Simulation summary

r2SCAN gives a (11-20)-oriented surface of titanium iron osmium silicide (Ti2Fe3OsSi2) (R3m, No. 160) (treated as non-magnetic) a work function of 4.47 eV. PBEsol predicts that knock-on displacement of Al in GaP at a strain of +1.7% has an energy of the Frenkel pair of 4.96 eV and a pair's relaxation volume of 0.311 Å³.